Simulation summary

* NbW3TiC5 in P3m1: PBEsol polycrystalline transverse sound velocity 3.427 km s⁻¹, elastic Debye temperature θ_D 521.6 K
* Lu3GaSiGe3O14 in C2/m: PBEsol polycrystalline transverse sound velocity 3.707 km s⁻¹, elastic Debye temperature θ_D 567.2 K
* Na2ZnSiSe2S2 in C2, #5: r2SCAN polycrystalline transverse sound velocity 2.044 km s⁻¹, elastic Debye temperature θ_D 238.0 K
* PbZnSeTe in Cc, #9: LDA polycrystalline transverse sound velocity 1.414 km s⁻¹, elastic Debye temperature θ_D 156.2 K
* MgCdHgTe3 in Cm, #8: PBEsol polycrystalline transverse sound velocity 1.493 km s⁻¹, elastic Debye temperature θ_D 154.3 K
* In3GaSeS3 in Pm, #6: HISS+SOC polycrystalline transverse sound velocity 1.879 km s⁻¹, elastic Debye temperature θ_D 210.3 K
* LaTaNbRu3 in I4/mmm: HSE06 polycrystalline transverse sound velocity 2.716 km s⁻¹, elastic Debye temperature θ_D 345.8 K
* Fe2Co3Ge in P-3m1, #164: HSE06 polycrystalline transverse sound velocity 3.568 km s⁻¹, elastic Debye temperature θ_D 519.3 K
* ZrSn3O8 in Immm: r2SCAN polycrystalline transverse sound velocity 3.890 km s⁻¹, elastic Debye temperature θ_D 559.3 K
* SrGdZn2Ga2 in P-3m1, #164: PBEsol polycrystalline transverse sound velocity 2.474 km s⁻¹, elastic Debye temperature θ_D 291.1 K
* V8MoWAl2 in I4/mmm, #139: PET-OMat-S (machine-learned potential) polycrystalline transverse sound velocity 2.727 km s⁻¹, elastic Debye temperature θ_D 377.5 K
* Pt8NiAg in P2/m, #10: EAM (force field) polycrystalline transverse sound velocity 1.835 km s⁻¹, elastic Debye temperature θ_D 251.8 K